Computed values

When the (10-10) surface of NaAcPo2 in R-3m (8.3 Å film) is calculated with HSE, the E_vac − E_CBM is 3.0 eV.

We ran PBEsol+DMFT on the BaIrNiAs₂ (100) surface in I4̄m2, #119 (t_film = 6.0 Å) and found that its largest local d moment surviving at long times in the paramagnet is 0.060 μ_B, its largest equal-time local magnetic moment of any d shell is 0.989 μ_B and its m*/m_band is 1.153.

When the Zr₃NbAl₂C₂ (112̄0) surface in P3m1, #156 (t_film = 6.5 Å) is calculated with r2SCAN+D3(BJ), the density of states N(E) averaged over approximately E_F ± 0.2 eV is 0.556 states/eV per atom.

When a neutral missing oxygen atom (V_O) (4-fold site) in Sr₂BiNbO₆ in R3, #146 (30-atom supercell, referenced to the pure elements) is calculated with HSE (remark: doubtful: it includes the strain energy of another functional's geometry), the energy of formation is 4.5 eV.

We ran HSE on the (110) surface of Rh2NiAl in Fm-3m (4.2 Å film) and found that its magnetization M is 0.5 μB/atom.

When a neutral native ruthenium interstitial (Ruᵢ) in RuAgSn₄ in Fmmm, #69 (24 atoms per supercell) is calculated with GGA-PBEsol, the density of states N(E) averaged over approximately E_F ± 0.4 eV is 0.359 states/eV per atom.

When CaAg₂Ga in R3̄m, #166 is calculated with r2SCAN+D3(BJ), the ΔE_f is -0.2 eV per atom.

We ran HSE on Pb₂SnS₂Te in P3̄m1, #164 and found that its cell parameter a is 4.309 Å and its cell parameter along the c axis is 10.56 Å.

We ran HSE on Mg₂FeO₄ in Fddd, #70 and found that its density of states N(E) averaged over approximately E_F ± 0.4 eV is 0.125 states/eV per atom, its spin polarization near E_F is 99.96 % and its max. atomic spin moment m_s is 3.491 μ_B.

We ran optB88-vdW on a lead dopant on a hafnium site (Pb_Hf) in HfTe₅ in Cmcm, #63 (1 in every 6 substituted) and found that its theoretical HOMO-LUMO gap is 0.000 eV.

We ran r²SCAN on In4AlGa5As8Bi2 in C2 and found that its ΔE_f is -0.3 eV per atom.

We ran r2SCAN+D3(BJ) on a two-dimensional crystal of rhombohedral WS₂ (number of layers: 4) (remark: doubtful) and found that its E_vac − E_CBM is 4.1 eV.

When Ca₂Nb₄Ir₃Pt in Amm2, #38 is calculated with GGA-PBEsol (remark: doubtful: the cell and its end members may not have kept one structure), the excess enthalpy over a mechanical mixture of I4/mmm CaNb₂Ir₂ and I4/mmm CaNb₂Pt₂ is -4.085 meV/atom.

When a bismuth dopant on an arsenic site (Bi_As) in ordered RhAs₀.₅Sb₀.₅ in P2₁/c, #14 (12.5% Bi substitution) is calculated with rev-vdW-DF2, the density of states N(E) averaged over approximately E_F ± 0.4 eV is 0.529 states/eV per atom.

We ran GGA-PBEsol on a (100) film of Pd4Au4Ag (about 8 Å thick (on the ordered crystal's own axes)) and found that its work function is 5.2 eV.

We ran HSE on the (10-11) surface of Fe5Al2 in R-3m (10.2 Å film) (remark: doubtful) and found that its work function is 3.9 eV.